DFT results

With r²SCAN, we obtain for Ni$_{3}$La$_{2}$Si (Fmmm) a states at the Fermi level of 0.62 per eV per atom. Calculations on Ru$_{5}$VTa$_{4}$ (P4/mmm) with r²SCAN yield a states at the Fermi level of 0.89 per eV per atom. Calculations on Co$_{2}$AsTe (P$\bar{6}$m2) with r²SCAN yield a states at the Fermi level of 0.52 per eV per atom. Calculations on In$_{4}$Zr$_{2}$Sc$_{3}$ (C2/m) with r²SCAN yield a states at the Fermi level of 0.55 per eV per atom. Calculations on Mg$_{6}$Ca$_{5}$ (C2/m) with r²SCAN yield a states at the Fermi level of 0.64 per eV per atom. With r²SCAN, we obtain for Pd$_{3}$Ni$_{2}$ (C2/c) a states at the Fermi level of 0.87 per eV per atom. With r²SCAN, we obtain for Pt$_{4}$NiY$_{2}$Si$_{3}$ (P$\bar{4}$m2) a states at the Fermi level of 0.61 per eV per atom. With r²SCAN+rVV10, we obtain for TiTa2Se4S2 (P3m1) a states at the Fermi level of 0.40 per eV per atom. With r²SCAN, we obtain for Pb$_{2}$InAuCa$_{4}$ (R$\bar{3}$m) a states at the Fermi level of 0.12 per eV per atom. Calculations on CaRh2Sn (Fm-3m) with r²SCAN yield a states at the Fermi level of 0.30 per eV per atom. With r²SCAN, we obtain for GaRuLa (Pnma) a states at the Fermi level of 0.65 per eV per atom. With r²SCAN, we obtain for Co3ZnIn2 (P4/mmm) a states at the Fermi level of 0.34 per eV per atom. With r²SCAN, we obtain for SnGa$_{2}$Rh$_{5}$La$_{2}$ (P4/mbm) a states at the Fermi level of 0.29 per eV per atom. With r²SCAN, we obtain for Al$_{3}$Mo$_{12}$Si (Pmmm) a states at the Fermi level of 0.50 per eV per atom. With r²SCAN, we obtain for Al$_{3}$PdSc (Pnma) a states at the Fermi level of 0.44 per eV per atom. Calculations on Zn$_{5}$Cu (P$\bar{6}$2m) with r²SCAN yield a states at the Fermi level of 0.16 per eV per atom. With r²SCAN, we obtain for Pd6As2Se (C2/m) a states at the Fermi level of 0.44 per eV per atom. With r²SCAN, we obtain for ZnAs$_{4}$ (P2$_{1}$/c) a states at the Fermi level of 0.028 per eV per atom. With r²SCAN+rVV10, we obtain for Dy$_{4}$BIBr$_{4}$ (C2/m) a states at the Fermi level of 0.38 per eV per atom. With r²SCAN+U, we obtain for Fe$_{2}$Cu$_{2}$La$_{2}$Ba$_{2}$O$_{11}$ (P4mm) a states at the Fermi level of 0.078 per eV per atom. With r²SCAN, we obtain for Mo$_{2}$PuSi$_{2}$C (P4/mmm) a states at the Fermi level of 0.33 per eV per atom. Calculations on PtPd$_{3}$LaB (P6/mmm) with r²SCAN yield a states at the Fermi level of 0.28 per eV per atom. With r²SCAN, we obtain for Ga$_{4}$PdCoSc$_{2}$ (Amm2) a states at the Fermi level of 0.47 per eV per atom. With r²SCAN, we obtain for Mo$_{2}$La$_{3}$N$_{6}$ (I4/mmm) a states at the Fermi level of 0.38 per eV per atom.